DFT results

* Pb$_{2}$ZnBeAs$_{4}$ (I$\bar{4}$2m), on the lattice of BeZnSn2As4: PBEsol reflectivity R(λ = 589 nm) 44.35 %, refractive index at 589 nm 3.695, extinction coefficient at 589 nm 2.125, refractive index at 193 nm 1.020, extinction coefficient at 193 nm 2.282
* O1-NiO2 (P-3m1), +2.25% shear strain between [11-20] and [1-100]: TM (remark: doubtful) reciprocal of the direction-averaged inverse hole effective mass 3.336 m_0
* Ba2Ag4CuGe3 (P-4m2), +0.5% biaxial strain in the (001) plane: PET-OMAD-S (machine-learned potential) strain energy 0.195 meV/atom, avg. in-plane stress (+ = tension) 0.259 GPa
* Ni$_{2}$Cu$_{2}$RhTa (Imm2): HISS calculated bandgap 0.00 eV